1. Co2Sn5 [#15]: r2SCAN compression modulus 94 GPa
2. CsRb2In6 [#123]: r2SCAN compression modulus 17 GPa
3. NaSbF6 (sodium hexafluoroantimonate) [#148]: r2SCAN compression modulus 9 GPa
4. Mg3Si4(BF4)6F16 [#147]: r2SCAN compression modulus 13 GPa
5. Rb2CrCl5·H2O [#62]: r2SCAN+U compression modulus 14 GPa
6. CsBaBi [#189]: r2SCAN+rVV10 compression modulus 18 GPa
7. SrGa2Sb2 [#194]: r2SCAN+rVV10 compression modulus 48 GPa
8. Ba3Mg4Cd2Bi6 [#12]: r2SCAN compression modulus 35 GPa
9. Pb2TiVO6 [#107]: r2SCAN+rVV10 compression modulus 72 GPa
10. Ti5Co2Pd13 [#83]: r2SCAN compression modulus 192 GPa
11. Co3Ni4Pt [Amm2]: r2SCAN compression modulus 224 GPa
12. pyrope (Mg3Al2Si3O12): r2SCAN compression modulus 175 GPa [experimental value: bulk modulus = 175 GPa (garnet, adiabatic)]
13. Na2BeO2 [Ibam]: r2SCAN compression modulus 83 GPa
14. K2Nd2Sb2O [I4/mmm]: PBEsol compression modulus 35 GPa
15. CuFe2GeC2O4F12 [#2]: r2SCAN+rVV10 compression modulus 21 GPa
16. Mg2Cd3S5 [C2/m]: r2SCAN+rVV10 compression modulus 84 GPa